- trigonal Ta₅PaBa₃O₁₈ (space group P321): r2SCAN meta-GGA net moment 0.00 μB per atom
- CrOF (space group Pmmn): r²SCAN+U+rVV10 net moment 0.00 μB per atom
- monoclinic Ga₃In₇GdRbTe₁₂ (space group C2): r²SCAN+rVV10 (remark: the magnetic order is undecided) net moment 0.29 μB per atom
- triclinic GaZn₂Li₄SbS₈ (space group P1): r²SCAN+rVV10 net moment 0.00 μB per atom
- triclinic Hf₂Sc₄PbO₁₂ (space group P1̄): r2SCAN meta-GGA net moment 0.00 μB per atom
- KCuSnSe3 (space group C2/c): r²SCAN+rVV10 net moment 0.00 μB per atom
- Bi3GeVMoO12 (space group P21/m): r2SCAN meta-GGA net moment 0.00 μB per atom
- triclinic ReMo₇Mg₂₃AgN₃₂ (space group P1): r²SCANh net moment 0.00 μB per atom
- monoclinic Ca₂P₂Se₆ (space group P2₁/c): HSE06 hybrid DFT net moment 0.00 μB per atom
- cubic Al₂Ti₆O (space group Fm3̄m): r2SCAN meta-GGA net moment 0.00 μB per atom
- rhombohedral Ba₄K₂O₅ (space group R3̄m): r²SCAN+rVV10 net moment 0.00 μB per atom
- orthorhombic Zn₂CuSr₃Si₃ (space group Cmcm): DFT-LDA net moment 0.00 μB per atom
- Ac3BeN3 (space group P4/mmm): r2SCAN meta-GGA net moment 0.00 μB per atom
- Hf15N16 (space group P-3m1): r²SCAN+rVV10 net moment 0.00 μB per atom
- triclinic Ru₂Cr₂La₃SrO₁₂ (space group P1): r²SCANh net moment 0.15 μB per atom
- triclinic InAs₃O₆ (space group P1̄): HSE06 hybrid DFT net moment 0.00 μB per atom
- rhombohedral Pd₂Te₃ (space group R3̄c): r2SCAN meta-GGA net moment 0.00 μB per atom
- monoclinic IrSiPo (space group P2₁/c): r²SCANh net moment 0.00 μB per atom
- hexagonal Nb₂TaN₃ (space group P6̄m2): r2SCAN meta-GGA net moment 0.00 μB per atom
- Sc4Zr9S24 (space group P-31m): r²SCAN+rVV10 net moment 0.00 μB per atom
- monoclinic Fe₄Mn₃Zn₄O₁₆ (space group Cm): r²SCAN+U net moment 0.00 μB per atom
- orthorhombic ordered CdTe₀.₅S₀.₅ (space group Pna2₁): r²SCAN+rVV10 net moment 0.00 μB per atom
- Cu4Mg7InAl4Se16 (space group P-4): r2SCAN meta-GGA net moment 0.00 μB per atom
- monoclinic ZnTeO₄ (space group P2/c): DFT (PBEsol) net moment 0.00 μB per atom
- monoclinic Lu₂Se₃ (space group C2/m): r²SCAN+D4 net moment 0.00 μB per atom
- In3BiTe (space group P21/m): r²SCAN+rVV10 net moment 0.00 μB per atom
- monoclinic CdP₂H (space group P2/c): r2SCAN meta-GGA net moment 0.00 μB per atom
- AgSbO3 (space group Cmce): SCAN net moment 0.00 μB per atom
- monoclinic Sc₁₆Zn₇RaO₃₂ (space group Cm): r²SCANh net moment 0.00 μB per atom
- CrNbO4 (space group I41md): HSE06 hybrid DFT (remark: the magnetic order is undecided) net moment 0.00 μB per atom
- trigonal Rh₂Pt₂La₇KTe₆ (space group P3̄m1): r²SCAN+D4 net moment 0.00 μB per atom
- tetragonal CdCu₂Si₃Se₈ (space group I4̄): r2SCAN meta-GGA net moment 0.00 μB per atom